Formula, Space group, Method, Formation energy from the elements [eV per atom], experiment
hexagonal zirconium iridium boride ZrIr3B4, "P63/m, no. 176", r2SCAN meta-GGA, -0.57, -
monoclinic Cs2AsSe2, "C2/m, no. 12", HSE06+D3, -0.97, -
orthorhombic cesium rubidium samarium sulfide CsRbSm2S4, "Pmma, no. 51", r2SCAN meta-GGA, -2.13, -
tetragonal lithium silver fluoride LiAg4F5, "I4, no. 79", r2SCAN meta-GGA, -1.54, -
trigonal aluminum oxide Al6O, "P3m1, no. 156", r2SCAN+rVV10, -0.73, -
RhSn12Ge2TaO32, Fmmm, HSE06 hybrid DFT, -1.70, -
monoclinic bismuth(III) selenide, "P21/m, no. 11", r2SCAN+rVV10, -0.39, "Bi2Se3 (R-3m): formation enthalpy -33.5 kcal/mol (298 K, high-temperature calorimetry)"
tetragonal Pd-Pt-Hg compound PdPt3Hg4, "P4/mmm, no. 123", GGA-PBEsol, -0.09, -
rhombohedral Cs-Pt-Ga compound CsPt3Ga4, "R-3m, no. 166", r2SCAN+rVV10, -0.46, -
monoclinic CsMgSiTe3, "C2/m, no. 12", r2SCAN+rVV10, -0.80, -
tetragonal Fe3Al2O2N, "I-4m2, no. 119", r2SCAN meta-GGA, -1.38, -
tetragonal Ta2Ir2GeSi, "P-4m2, no. 115", r2SCAN meta-GGA, -0.77, -